r2SCAN predicts that the La2InGe2(210) surface (P4/mbm) (terminated by In over Ge and, on the other side, terminated by Ge over Ge and La) has a mean specific surface energy of 0.84 J/m² and a mean tensile surface stress averaged over in-plane directions of 0.7 N/m.